Compound & System & Functional & Remark & Isotropic ¹H hyperfine coupling [MHz] & Principal ¹H hyperfine value (smallest in size) [MHz] & Principal ¹H hyperfine value (middle in size) [MHz] & Principal ¹H hyperfine value (largest in size) [MHz] \\
\hline
InGaZnO$_4$ (amorphous, low density, 4.75 g/cm³) & H atom (neighbours Ga at 1.63 Å (which has 3 O), Zn at 1.74 Å (3 O); nearest O at 2.71 and 2.77 Å) at an O vacancy holding one H (charge 0; as H on metal; the missing O was bonded to 2 Ga and 1 Zn; nearest metals Zn at 1.7 Å, Ga at 1.7 Å, Ga at 2.7 Å, Ga at 3.6 Å and In at 3.8 Å) & LAK on r2SCAN geometries & not checked against measurements; a learned potential made the glass; it may ionize in a larger cell; this form is never the stable one in HSE06 & 8.9 & 8.0 & 8.3 & 10.5 \\